Simulation summary

[HSE06] Li2ScHO2 (space group P-3m1): computed bandgap = 4.42 eV
[r2SCAN] SmPd5Ag4 (space group P4/mmm) (remark: 4f levels left out): computed bandgap = 0.00 eV
[HSE06] HfTeO5 (space group C2/c): computed bandgap = 3.90 eV
[r2SCAN] Zn2AlPTe2 (space group Cmc21): computed bandgap = 2.06 eV
[r2SCAN] Ba2Sr4Ge3N4 (space group Ccce): computed bandgap = 0.00 eV
[HSE06] MgAl4SiP6 (space group P-421m): computed bandgap = 2.21 eV
[DD-r2SCANH with spin-orbit coupling] YBiO4 (space group C2/c): computed bandgap = 2.64 eV
[HSE06] K2NaAgAl4S8 (space group P212121): computed bandgap = 3.73 eV
[HSE06] C18H5 (space group P2/m): computed bandgap = 0.75 eV
[r2SCAN] Nb4CN2 (space group I4/mmm): computed bandgap = 0.00 eV
[r2SCAN+rVV10] CaSn4Te5 (space group P4/nmm): computed bandgap = 0.35 eV
[r2SCAN+rVV10] Cs4TeI2 (space group Cmmm): computed bandgap = 1.55 eV
[HSE06] NdRhTe (space group F-43m) (remark: 4f levels left out): computed bandgap = 1.21 eV
[r2SCANh] LaNb7O19 (space group P321): computed bandgap = 3.44 eV
[HSE06] Cs2BiSb (space group P21/c): computed bandgap = 0.85 eV
[G0W0 with spin-orbit coupling] BePt3S4 (space group P42/mmc): computed bandgap = 1.80 eV